DFT results

compound  symmetry  case  theory  result
Mo$_{2}$W$_{3}$Ta  #8  -  r²SCAN  cell volume per atom 16.2 Å³ per atom
HfCoNiSi2  I-4m2  +2.25% shear strain between [100] and [001]  PBEsol  magnetic moment per atom 0.08 μ_B/atom